We ran the study of adsorption in HSE06+D4 (starting from r2SCAN's structures) on the BaIrGe$_{3}$(001) surface [I4mm, tetragonal] (remark: on one of two sides that nearly tie) and found that its adsorption energy ΔE_O calculated with HSE06+D4 is 0.01 eV and its carbon adsorption energy minus oxygen adsorption energy using HSE06 with the D4 dispersion correction is 2.969 eV. When Mo$_{2}$AlC MAX phase [P6$_{3}$/mmc, hexagonal] is calculated with r2SCAN, the ρ is 7.26 g/cm3, the decomposition energy (negative if stable) is 65 meV atom⁻¹, the cohesive energy per atom is 5.79 eV atom⁻¹ and the electronic density of states at the Fermi level N(E$_{F}$) is 0.43 per eV per atom. We ran r2SCAN on the HgCd$_{7}$In$_{16}$Br$_{32}$(10$\bar{1}$) surface [C2/m, monoclinic] and found that its γ$_{surf}$ is 0.10 J m⁻². When Ca$_{18}$ScGa$_{17}$Se$_{18}$S$_{27}$ [P3m1, trigonal] is calculated with vdW-DF-cx, the E$_{f}$ is -1.36 eV atom⁻¹.